Q: What does GGA-PBEsol give for a sheet of Cr4S3OBr4 (+1% biaxial strain in its plane) (remark: doubtful)?
A: The electron affinity χ is 5.34 eV.

Task: estimate the HSE06@PBE result for a sheet of W2MoTe2SSe3 (-1.5% biaxial strain in its plane) (remark: doubtful).
Answer: electron affinity χ 3.11 eV

Task: estimate the r2SCAN+rVV10 result for a sheet of MnBiSbTe$_{4}$.
Answer: electron affinity χ 4.00 eV

Q: What does GGA-PBE give for a sheet of ordered Cd$_{0.5}$Hg$_{0.5}$Br$_{2}$ (uniaxial ΔL/L$_{0}$ = +3.2% along the in-plane direction orthogonal to a shortest lattice vector)?
A: The electron affinity χ is 4.94 eV.

Q: What does SCAN give for a sheet of Ga2SeS (remark: doubtful)?
A: The electron affinity χ is 3.78 eV.

Task: estimate the HSE result for a sheet of MoSe2 (-1.5% biaxial strain in its plane).
Answer: electron affinity χ 3.59 eV

Task: estimate the r2SCAN+rVV10 result for a sheet of ordered Mo$_{0.5}$W$_{0.5}$Te$_{2}$.
Answer: electron affinity χ 3.66 eV

Task: estimate the r²SCAN result for a sheet of SnS$_{2}$ (in the PtS$_{2}$ lattice).
Answer: electron affinity χ 4.93 eV

Q: What does GGA-PBEsol give for a sheet of InS?
A: The electron affinity χ is 4.51 eV.

Task: estimate the DFT-LDA result for a sheet of MoTe$_{2}$.
Answer: electron affinity χ 3.91 eV

Task: estimate the HSE06@PBE result for a sheet of ordered In$_{2}$S$_{0.5}$SeTe$_{1.5}$ (remark: doubtful).
Answer: electron affinity χ 4.02 eV

Task: estimate the GGA-PBEsol result for a sheet of GeBi$_{2}$Te$_{4}$ (remark: doubtful).
Answer: electron affinity χ 4.81 eV

Task: estimate the HSE06@PBE result for a sheet of O$_{3}$Br.
Answer: electron affinity χ 6.83 eV

Task: estimate the r²SCAN result for a sheet of ScBiSb$_{2}$Te$_{6}$ (isotropic in-plane strain of +1.5%) (remark: doubtful).
Answer: electron affinity χ 4.02 eV

Q: What does DFT-LDA give for a sheet of SnPtSe$_{4}$ (in the SnPtS$_{4}$ lattice)?
A: The electron affinity χ is 4.84 eV.

Task: estimate the GGA-PBE result for a sheet of BiSbSeTe$_{2}$ (remark: doubtful).
Answer: electron affinity χ 4.46 eV

Q: What does PBEsol+D3(BJ) give for a sheet of BiSbTe$_{3}$ (isotropic in-plane strain of +0.5%)?
A: The electron affinity χ is 4.24 eV.

Task: estimate the GGA-PBE result for a sheet of ordered GaSe$_{0.75}$S$_{0.25}$ (remark: doubtful).
Answer: electron affinity χ 3.98 eV

Q: What does HSE give for a sheet of ordered Sn$_{0.5}$Ge$_{0.5}$Se (isotropic in-plane strain of +2%) (remark: doubtful)?
A: The electron affinity χ is 3.50 eV.

Task: estimate the GGA-PBEsol result for a sheet of TiSn$_{3}$S$_{8}$.
Answer: electron affinity χ 5.97 eV

Q: What does PBE+SOC give for a sheet of Sn2SSe3 (remark: doubtful)?
A: The electron affinity χ is 5.26 eV.

Task: estimate the AM05 result for a sheet of PtTe$_{2}$.
Answer: electron affinity χ 3.94 eV

Task: estimate the r²SCAN result for a sheet of Ge$_{2}$MoCrTe$_{6}$ (isotropic in-plane strain of +2%).
Answer: electron affinity χ 4.77 eV

Task: estimate the HSE06@PBE result for a sheet of ZnBi2Te4 (+2.4% biaxial strain in its plane).
Answer: electron affinity χ 4.43 eV

Task: estimate the HSEsol result for a sheet of In$_{2}$SbAsSe$_{3}$Te$_{3}$.
Answer: electron affinity χ 4.96 eV

Task: estimate the GGA-PBEsol result for a sheet of CuAlTe$_{2}$ (uniaxial ΔL/L$_{0}$ = +3% along the in-plane direction orthogonal to a shortest lattice vector).
Answer: electron affinity χ 3.72 eV

Task: estimate the HSE result for a sheet of ZrSSe (isotropic in-plane strain of +0.5%) (remark: doubtful).
Answer: electron affinity χ 4.94 eV

Task: estimate the HSEsol result for a sheet of SnPt$_{3}$S$_{8}$.
Answer: electron affinity χ 4.61 eV

Q: What does HSE06@PBE give for a sheet of HfSe$_{2}$ (+2.4% in-plane uniaxial strain perpendicular to the shortest lattice vector, other dimensions fixed)?
A: The electron affinity χ is 4.56 eV.

Q: What does rev-vdW-DF2 give for a sheet of SnGeSeTe (remark: doubtful)?
A: The electron affinity χ is 4.36 eV.

Task: estimate the HSE06@PBE result for a sheet of GaSe.
Answer: electron affinity χ 3.30 eV

Task: estimate the GGA-PBEsol result for a sheet of PbSO$_{4}$ (in the SnSO$_{4}$ lattice).
Answer: electron affinity χ 3.72 eV